Calculated properties

compound  symmetry  case  theory  remark  result
Mn2AuN  R-3m  (11-20) surface, 4.3 Å film  DFT (r2SCAN)  doubtful  work function 4.23 eV
AlPd2(001)  #62  film thickness 11.7 Å  mTASK  -  density of states within about 0.2 eV of the Fermi energy 0.365 states/eV per atom
TiPt3TeSe7  #8  isolated sheet, 2-layer stack  rVV10  -  density of states within about 0.2 eV of the Fermi energy 0.150 states/eV per atom
Pb2CaO2Cl2  -  neutral point defect V_O in a sheet, 35-atom simulation cell  DFT (r2SCAN)  -  ionization energy 4.78 eV
VMnFeGa  F-43m  Mg substituting for Mn, 1 in 8  DFT (r2SCAN)  doubtful  density of states within about 0.4 eV of the Fermi energy 0.638 states/eV per atom; spin polarisation of the electronic states near the Fermi level -26.59 %; total spin moment per cell 31.03 Bohr magnetons; largest local magnetic moment (spin contribution) 3.538 Bohr magnetons
GdVO4  I41/a  (001) surface, 5.6 Å film  hybrid DFT (HSE06)  -  largest local magnetic moment (spin contribution) 6.845 Bohr magnetons
triclinic WCuO4  #2  point defect Y_W, 1 in every 4 substituted  DFT (PBEsol)  not the ground state; doubtful: the moment doesn't fit the electron count, so bands are partly filled on this k-mesh  density of states within about 0.4 eV of the Fermi energy 0.295 states/eV per atom; spin polarisation of the electronic states near the Fermi level -11.41 %; total spin moment per cell 2.221 Bohr magnetons; largest local magnetic moment (spin contribution) 0.745 Bohr magnetons
GaRuV(110)  #107  film thickness 10.6 Å  DFT-LDA  -  work function 4.94 eV
V8Mo3WNi4  I4/mmm  -  PET-OMat-S (machine-learned potential)  -  largest normal-mode wavenumber at the simulation cell's Brillouin-zone center 296.6 cm⁻¹
Sc6GeS5(010)  #12  film thickness 11.0 Å  r2SCAN+SOC  -  surface energy σ 1.11 J m⁻²
SrIn2Bi  Pmmn  -  r2SCAN+SOC  -  V/N 32.1 Å³ per atom
In3Se2S2  R3m  N substituting for S (site 1 of 2), 1 in 8  DFT-LDA  -  energy of substitution 1.15 eV
RuCoNi2  R-3m  (11-20) surface, 7.6 Å film  DFT (PBEsol)  -  work function 4.56 eV
MnFeGe  Pnma  (001) surface, 11.2 Å film  hybrid DFT (HSE06)  doubtful: it includes the strain energy of another functional's geometry  surface energy σ 1.38 J m⁻²
L12 Cu3Au  #221  -  TM  -  density of states within about 0.4 eV of the Fermi energy 0.281 states/eV per atom
SnHgSrBa  #216  -  DFT (r2SCAN)  -  cell length a 8.258 Å
AlInAg6  #123  -  DFT-LDA  -  density of states within about 0.4 eV of the Fermi energy 0.317 states/eV per atom
Zn3Se2Te  #21  neutral point defect V_Zn (next to 3 Se and 1 Te), 24-atom supercell, referenced to the pure elements  DFT (r2SCAN)  -  defect formation enthalpy ΔH_f 3.14 eV
InBi2Se4Cl  #12  neutral point defect V_Se (next to 2 Bi and 1 In), 24-atom simulation cell  rev-vdW-DF2  doubtful  theoretical widest gap in the density of states around E_F 0.714 eV; theoretical ε(lowest unoccupied) − ε(highest occupied) 0.714 eV
Pd6Au5In  Immm  -  DFT (PBEsol)  without LO-TO splitting  highest-frequency Γ mode without LO–TO splitting 195 cm⁻¹
MoVSi  -  (10-10)-cut slab, ~12 Å thick, indexed on the ordered crystal's axes, outermost V replaced by Hf  DFT (PBEsol)  -  work function 4.56 eV
ZnAuPdMg  -  (110)-cut slab, ≈13 Å thick, Au → Cu substitution at the outermost Au sites  DFT (r2SCAN)  -  work function 4.26 eV
NbGa  I41/amd  -  DFT (PBEsol)  -  single-crystal elastic constant C33 310.7 GPa; single-crystal elastic constant C44 58.63 GPa; Poisson's ratio (Voigt–Reuss–Hill average) 0.293; speed of sound (longitudinal, polycrystalline) 5.799 km/s; polycrystalline shear wave velocity 3.137 km/s; θ_D from elastic constants 411.8 K
InZnNiTi(110)  #216  film thickness 6.6 Å  DFT-LDA  doubtful: it includes the strain energy of another functional's geometry  surface energy σ 1.48 J m⁻²